DFT results

Formula  Symmetry  System  Functional  Remark  Overall reaction energy per atom removed [eV]
AlF₃ (bulk)  R-3c  etch reaction AlF3(s) + PEt3(g) → AlF3(PEt3)(g)  RPBE//r2SCAN+rVV10  only r2SCAN+rVV10 has a lab check's verdict  0.46
fivefold site of GaF₃(011̄2)  -  reaction Ga* + 3 F* + CO(g) → Ga vacancy + GaF3(CO)(g) at a top Ga atom (originally bonded to 5 F), A = 2.01 nm² per surface cell  RPBE//r2SCAN+rVV10  not checked against measurements  1.94
surface-fluorinated monoclinic ZrO₂(1̄11) (F coverage: 18.0 atoms/nm²)  -  reaction Zr* + 4 F* + 3 Hacac(g) → Zr vacancy + ZrF(acac)3(g) + 3 HF(g) at a top Zr atom (originally bonded to 6 F; already out on the surface, 6.4 Å from its lattice site), with surface reconstruction, 1.33 nm² surface cell  r2SCAN+rVV10  this method missed its lab check on which materials etch; the surface has many rebuilt forms, and lower ones may exist; the surface is metastable, as it has a lower form  2.33
LaCl₃(101̄0) facet  -  reaction La* + 3 Cl* + 2 Hacnac(g) → La vacancy + LaCl(acnac)2(g) + 2 HCl(g) (acnac = 4-iminopent-2-en-2-olate) at a top La atom (originally bonded to 8 Cl), A = 1.96 nm² per surface cell  RPBE//r2SCAN+rVV10  r2SCAN+rVV10 missed its lab check on which materials etch  2.44